Computed values

Within harmonic transition-state theory on RPBE//rev-vdW-DF2, the surface reaction Ru(cyclo[CCHCHCHCH])_ads → Ru_ads + cyclo[CCHCHCHCH]_ads on Ru(101̄5) is found to have a log10(k_f/s⁻¹) at 200 °C of 4.6, a log10(k_f/s⁻¹) at 300 °C of 6.0, a log10(k_f/s⁻¹) at 400 °C of 7.1 and a base-10 logarithm of the per-site reverse rate constant in s⁻¹ at 300 °C and unit coverages of 7.0.
Within harmonic transition-state theory on optB88-vdW//rev-vdW-DF2, Mo(NH₂)F* dissociation to Mo(NH)F* and H* on the Mo/N termination of β-Mo₂N(001) (remark: the same calculation in rev-vdW-DF2 missed its lab check on barriers; the program warned about an electronic state) is found to have a log10(k_f/s⁻¹) at 200 °C of 2.6, a log10(k_f/s⁻¹) at 300 °C of 4.5, a log10(k_f/s⁻¹) at 400 °C of 5.8 and a base-10 logarithm of the per-site reverse rate constant in s⁻¹ at 300 °C and unit coverages of 1.5.
breakdown of Al(CH₃)ClI already adsorbed on Al/Sc-terminated Al₃Sc(111) into AlClI* and CH₃* was studied in harmonic transition-state theory on r2SCAN+rVV10//rev-vdW-DF2 (remark: the same calculation in rev-vdW-DF2 missed its lab check on barriers), where its log10(k_f/s⁻¹) at 200 °C equals 2.1, its log10(k_f/s⁻¹) at 300 °C equals 3.8, its log10(k_f/s⁻¹) at 400 °C equals 5.1, its base-10 logarithm of the per-site reverse rate constant in s⁻¹ at 300 °C and unit coverages equals 7.8 and its log10 of the fraction of gas-phase collisions with the surface that lead to reaction at 300 °C equals 0.0.
Within harmonic transition-state theory on RPBE//rev-vdW-DF2, the elementary step AlH(CH₃)₂Cl* + TiCl₃* → Ti(CH₃)Cl₃* + AlH(CH₃)Cl* on the Al-terminated (110) surface of γ-TiAl (remark: a bond is so stretched that an adsorbate may be little more than its pieces; may include the slab's own magnetism) is found to have a log10(k_f/s⁻¹) at 200 °C, per site at unit coverages of 2.5, a log10(k_f/s⁻¹) at 300 °C, per site at unit coverages of 4.2 and a log10(k_f/s⁻¹) at 400 °C, per site at unit coverages of 5.4.
Within harmonic transition-state theory on r2SCAN+rVV10//rev-vdW-DF2, the surface reaction SiClF* → SiCl* + F* on the Si-terminated PtSi(011) surface (axes b < a < c) (remark: the same calculation in rev-vdW-DF2 missed its lab check on barriers) is found to have a log10(k_f/s⁻¹) at 200 °C of 5.9, a log10(k_f/s⁻¹) at 300 °C of 7.0, a log10(k_f/s⁻¹) at 400 °C of 7.9 and a base-10 logarithm of the per-site reverse rate constant in s⁻¹ at 300 °C and unit coverages of 2.6.
Within harmonic transition-state theory on rev-vdW-DF2, the reaction Ir(hfac)(CO)* → Ir(hfac)* + CO* on Ir(211) (hfac: hexafluoroacetylacetonate) (remark: this method missed its lab check on barriers) is found to have a log10(k_f/s⁻¹) at 200 °C of 11.1, a log10(k_f/s⁻¹) at 300 °C of 11.5, a log10(k_f/s⁻¹) at 400 °C of 11.9 and a base-10 logarithm of the per-site reverse rate constant in s⁻¹ at 300 °C and unit coverages of 8.2.
BN* + * → B* + N* on Co/Si-terminated CoSi(100), with * a surface site was studied in harmonic transition-state theory on rev-vdW-DF2 (remark: this method missed its lab check on barriers; the saddle has no imaginary mode on a rigid slab), where its log10(k_f/s⁻¹) at 200 °C equals -5.7, its log10(k_f/s⁻¹) at 300 °C equals -2.5, its log10(k_f/s⁻¹) at 400 °C equals -0.2 and its base-10 logarithm of the per-site reverse rate constant in s⁻¹ at 300 °C and unit coverages equals 9.7.
CH₃OH* → CH₃O* + H* on Rh(111) precovered with 9.9 CO/nm² (slab area 1.01 × 10⁻¹⁴ cm² per cell) was studied in harmonic transition-state theory on RPBE//rev-vdW-DF2 (remark: the barrier may be too high, as the path starts above the reactants' lowest state; the reactant is unbound in this method, so this means little), where its log10(k_f/s⁻¹) at 200 °C equals -1.1, its log10(k_f/s⁻¹) at 300 °C equals 1.3 and its log10(k_f/s⁻¹) at 400 °C equals 3.0.
Mo(111): SiH₂OC(CH₃)(CHC(CH₃)(O))* -> SiHOC(CH₃)(CHC(CH₃)(O))* + H* was studied in harmonic transition-state theory on r2SCAN+rVV10//rev-vdW-DF2 (remark: the same calculation in rev-vdW-DF2 missed its lab check on barriers), where its log10(k_f/s⁻¹) at 200 °C equals 11.4, its log10(k_f/s⁻¹) at 300 °C equals 11.7, its log10(k_f/s⁻¹) at 400 °C equals 11.9 and its base-10 logarithm of the per-site reverse rate constant in s⁻¹ at 300 °C and unit coverages equals 9.0.
*CH₃C(CH)CH₃ → *CH₃C(C)CH₃ + *H on Al₃Ti(110) (Al-terminated) was studied in harmonic transition-state theory on rev-vdW-DF2 (remark: this method missed its lab check on barriers), where its log10(k_f/s⁻¹) at 200 °C equals 9.3, its log10(k_f/s⁻¹) at 300 °C equals 10.0, its log10(k_f/s⁻¹) at 400 °C equals 10.5 and its base-10 logarithm of the per-site reverse rate constant in s⁻¹ at 300 °C and unit coverages equals 10.9.
Within harmonic transition-state theory on rev-vdW-DF2, *CH₃C → *CH₂C + *H on RuAl(100) (Al-terminated) (remark: this method missed its lab check on barriers) is found to have a log10(k_f/s⁻¹) at 200 °C of 6.6, a log10(k_f/s⁻¹) at 300 °C of 7.7, a log10(k_f/s⁻¹) at 400 °C of 8.5 and a base-10 logarithm of the per-site reverse rate constant in s⁻¹ at 300 °C and unit coverages of 8.3.
Within harmonic transition-state theory on rev-vdW-DF2, W(OH)Cl₄* dissociation to WCl₄* + OH* on Si-terminated WSi₂(112) (tetragonal phase) (remark: this method missed its lab check on barriers; the surface itself rearranges; a reactant or product has no intact minimum) is found to have a log10(k_f/s⁻¹) at 200 °C of 10.2, a log10(k_f/s⁻¹) at 300 °C of 10.8 and a log10(k_f/s⁻¹) at 400 °C of 11.2.
the reaction SiHBr2* → SiBr2* + H* on Si-terminated TaSi2(10-12) was studied in harmonic transition-state theory on RPBE//rev-vdW-DF2, where its log10(k_f/s⁻¹) at 200 °C equals 11.6, its log10(k_f/s⁻¹) at 300 °C equals 11.9, its log10(k_f/s⁻¹) at 400 °C equals 12.2 and its base-10 logarithm of the per-site reverse rate constant in s⁻¹ at 300 °C and unit coverages equals 10.9.
breakdown of Ni(CH₂CHCH₂)(CH₂CHCH) already adsorbed on Ni/Si-terminated NiSi(111) into Ni(CH₂CHCH₂)* and CH₂CHCH* was studied in harmonic transition-state theory on RPBE//rev-vdW-DF2, where its log10(k_f/s⁻¹) at 200 °C equals 12.0, its log10(k_f/s⁻¹) at 300 °C equals 12.1, its log10(k_f/s⁻¹) at 400 °C equals 12.1 and its base-10 logarithm of the per-site reverse rate constant in s⁻¹ at 300 °C and unit coverages equals 7.8.
Within harmonic transition-state theory on r2SCAN+rVV10//rev-vdW-DF2, *SiHI₂ → *SiHI + *I on Mo₃Si(110) (Si-terminated) (remark: the same calculation in rev-vdW-DF2 missed its lab check on barriers) is found to have a log10(k_f/s⁻¹) at 200 °C of 10.5, a log10(k_f/s⁻¹) at 300 °C of 10.9, a log10(k_f/s⁻¹) at 400 °C of 11.2 and a base-10 logarithm of the per-site reverse rate constant in s⁻¹ at 300 °C and unit coverages of 10.0.
TaF₄* + NH* formation from Ta(NH)F₄* on the (101̄1) plane of ε-TaN with a terminating N layer was studied in harmonic transition-state theory on RPBE//rev-vdW-DF2, where its log10(k_f/s⁻¹) at 200 °C equals 5.7, its log10(k_f/s⁻¹) at 300 °C equals 7.0, its log10(k_f/s⁻¹) at 400 °C equals 8.0 and its base-10 logarithm of the per-site reverse rate constant in s⁻¹ at 300 °C and unit coverages equals 2.9.